Simulation summary

- GaAl7N8 (space group Cm), Pd on Ga's site, an ordered alloy: HSE06 hybrid DFT shortest Pd–N bond length, q = +2 1.95 Å, palladium displacement from the lattice site in the +2 charge state 0.11 Å, shortest Pd–N bond length, q = +1 1.99 Å, palladium displacement from the lattice site in the +1 charge state 0.08 Å, shortest Pd–N bond length, q = 0 2.07 Å, palladium displacement from the lattice site in the 0 charge state 0.00 Å
- Al₇BN₈ (space group Cm), interstitial Pd, ordered alloy: HSE06 hybrid DFT (remark: this charge state isn't settled) shortest Pd–N bond length, q = +4 2.02 Å, shortest Pd–B bond length, q = +2 1.99 Å, shortest Pd–B bond length, q = +1 1.92 Å, shortest Pd–B bond length, q = 0 1.88 Å, shortest Pd–B bond length, q = -1 1.94 Å, shortest Pd–B bond length, q = -3 1.94 Å